DFT results

4H-SiC (P63mc), S on Si's site, 4H polytype, charge 0, Cs symmetry, local vibrational mode: the highest of 4 found about its light atoms, mostly of atoms other than the defect's S, in a phonon gap / PBEsol at r²SCAN's lattice (remark: its lab check passed, but had no case like this) / mode frequency (harmonic) 712 1/cm
amorphous In-Ga oxide (In:Ga = 2:1), O atom (bonded to 1 In and 2 Ga; 3.67 Å from the defect) at an O vacancy (charge 0; the missing O was bonded to 1 In and 2 Ga; nearest metals In at 1.5 Å, Ga at 1.9 Å, In at 3.2 Å, Ga at 3.2 Å and Ga at 3.4 Å) / r²SCAN (remark: not checked against measurements; a learned potential made the glass; includes a lasting rearrangement of the glass; with the core hole its sign may differ) / initial-state O 1s core-level shift (CLS) from the mean O binding energy in the defect-free film -0.10 eV / O 1s BE shift (initial state only, same atom, defective minus pristine) -0.36 eV